1. RbCo(SeO4)2 in P-1, #2: r2SCAN+U conduction-band effective mass at 10° from [1−10] 3.0 mₑ, conduction-band effective mass at 10° from [110] 8.2 mₑ
2. Tl2Bi2NpS6 in C2/m, #12: r2SCAN+rVV10 effective mass of electrons at an angle of 6° to the normal of the (100) plane 3.9 mₑ, electron effective mass me* along the b direction 4.1 mₑ, electron effective mass along a direction 6° from [001] 12 mₑ
3. C6H8CaN2O8S2 in P-1: r2SCAN+rVV10 effective mass of electrons at an angle of 18° to the normal of the (100) plane 3.0 mₑ, conduction-band effective mass at 26° from [1−10] 6.6 mₑ, conduction-band effective mass at 18° from [01−1] 15 mₑ
4. Sr2MgAsP in Cmc21, #36: r2SCAN+rVV10 electron m* (∥ a) 0.19 mₑ, electron effective mass along [001] 0.80 mₑ, electron effective mass me* along the b direction 1.0 mₑ
5. TlCoInF6 in C2/m, #12: r2SCAN+U electron effective mass along [001] 0.67 mₑ, electron effective mass me* along the b direction 2.2 mₑ, electron effective mass m* parallel to the reciprocal axis a* 5.9 mₑ
6. C11H16BrClNOPt in P-1, #2: r2SCAN+rVV10 me* at 3° from b 1.6 mₑ, electron effective mass along a direction 20° from [001] 20 mₑ, effective mass of electrons at an angle of 16° to the normal of the (100) plane 27 mₑ
7. RbCoAlCl6 in C2, #5: r2SCAN+U+rVV10 electron effective mass me* along the b direction 25 mₑ
8. Ag2PbSnF8 in P2/m, #10: r2SCAN meta-GGA electron mass 7° off the ab-plane normal 0.65 mₑ, conduction-band effective mass at 7° from the a axis 0.93 mₑ, electron effective mass me* along the b direction 1.8 mₑ
9. C11H10O4 in P-1, #2: r2SCAN+rVV10 conduction-band effective mass at 4° from the a axis 5.3 mₑ, electron effective mass along a direction 6° from [001] 40 mₑ
10. RbCuBr6 in P-1: r2SCAN+rVV10 conduction-band effective mass at 6° from [1−1−1] 0.35 mₑ, conduction-band effective mass at 13° from [01−1] 0.56 mₑ, conduction-band effective mass at 20° from [111] 11 mₑ
11. Rb6O2Se in P31m, #157: r2SCAN+rVV10 mn* parallel to the (001) plane 0.37 mₑ, electron effective mass along [001] 0.35 mₑ
12. Rb2CaSi4O10 in P-1, #2: r2SCAN meta-GGA me* at 19° from b 0.48 mₑ, conduction-band effective mass at 29° from [10−1] 0.50 mₑ, conduction-band effective mass at 14° from [101] 0.54 mₑ
13. FrMn4O8 in C2/m: r2SCAN+U electron m* (∥ a) 1.4 mₑ, electron effective mass me* along the b direction 2.8 mₑ
14. La3CrSe6 in Pnnm, #58: r2SCAN+rVV10 electron effective mass along [001] 0.37 mₑ, electron effective mass me* along the b direction 0.64 mₑ, electron m* (∥ a) 0.71 mₑ
15. (NH4)2C6O8N6 in C2/m, #12: r2SCAN+rVV10 electron effective mass me* along the b direction 0.90 mₑ, conduction-band effective mass at 22° from [101] 2.2 mₑ, electron effective mass along a direction 22° from [001] 8.7 mₑ
16. Cs2NbSe2S in C2/m, #12: r2SCAN+rVV10 conduction-band effective mass at 15° from [101] 1.0 mₑ, electron effective mass me* along the b direction 2.4 mₑ, conduction-band effective mass at 7° from [10−1] 3.0 mₑ